DFT results

crystal & space group & functional & remark & formation energy [eV/atom] \\
\hline
LaIrPoO$_6$ & P312, No. 149 & GGA-PBEsol & - & -1.63 \\
Ba$_2$Se$_5$S & C2, No. 5 & r²SCAN & - & -1.19 \\
Sn$_5$SSe$_3$Te & I4mm, No. 107 & SOGGA & - & -0.39 \\
ZrAgAl & P$\bar{6}$m2, No. 187 & SOGGA & - & -0.33 \\
InGa$_3$P$_2$As$_2$ & P$\bar{4}$m2, No. 115 & GGA-PBEsol & - & -0.30 \\
Ta2WB6 & R-3m & RPA@r²SCAN & - & -0.46 \\
Bi$_2$Sb$_4$As$_3$Se$_3$ & P$\bar{1}$, No. 2 & r²SCAN & - & -0.01 \\
TaPdIn & Cmcm & GGA-PBEsol & - & -0.18 \\
Mo$_4$Cu$_3$Pt & Fmm2, No. 42 & SevenNet-l3i5 (machine-learned potential) & - & 0.10 \\
Ge4RuP4 & P1 & vdW-DF2 & doubtful: it includes the strain energy of another functional's geometry & -0.01 \\
Nb2PtNi & P4/mmm & r²SCAN-L & - & -0.39 \\
TiPd$_2$Zn & P4/mmm, No. 123 & r²SCAN & - & -0.57 \\